{"formula": "rhombohedral calcium silicide CaSi2", "sg": "R-3m", "case": "O_i–V_Si complex, vacancy on the 6c Si site whose nearest neighbor is Si at 2.38 Å", "xc": "r2SCAN", "remark": "not checked against measurements", "defect formation energy relative to the lowest-energy O site at the Ca-rich limit where a native defect becomes spontaneous [eV]": 0.13, "defect formation energy relative to the lowest-energy O site at the Si-rich limit where a native defect becomes spontaneous [eV]": 1.53, "E_f − E_f,min for O sites at mid-range chemical potentials [eV]": 0.83}